Calculated properties

TiCu2Zn (P4/mmm) | DFT (r2SCAN) | width of hyperbolic range 0.00 eV | mean interband ε2 from 800 to 2500 nm 27
Zr2Rh2BiSb (Pm), 121Sb Mössbauer spectrum | DFT (r2SCAN) | mean isomer shift against InSb 2.50 mm/s
C5H5NIBr (P-1) | r2SCAN+rVV10 | mean Bader basin volume (C) 10.6 Å³ | mean Bader basin volume (H) 5.4 Å³ | mean Bader basin volume (N) 13.6 Å³ | mean Bader basin volume (I) 53.2 Å³ | mean Bader basin volume (Br) 36.5 Å³
CaYb2SbBr3 (P4/mmm) | r2SCAN+rVV10 | theoretical band gap 0.1 eV
Ba2ZnInN (P21/m) | r2SCAN+rVV10 (remark: metallic, and in good metals electrons carry most of the heat) | bulk over shear modulus 2.99 | longitudinal sound speed 3.05 km/s | transverse sound speed 1.47 km/s | mean sound speed 1.65 km/s | Debye temperature 160 K | minimum lattice thermal conductivity 0.35 W/(m K)
Mg4Pd15Cu (P4/mmm) | DFT (r2SCAN) | plasma frequency 5.07 eV | rms Fermi velocity 3.86 ×10⁵ m/s | resistivity times mean free path 9.31 ×10⁻¹⁶ Ω m² | lowest plasma frequency 4.77 eV | highest plasma frequency 5.22 eV | resistivity times mean free path along best axis 8.93 ×10⁻¹⁶ Ω m²
C24H20N2O10 (P1) | r2SCAN+rVV10 | mean electron mass 4.80 m_e
Cs2Zn3AcF12 (R-3m) | hybrid DFT (HSE06) | theoretical gap of one spin 7.84 eV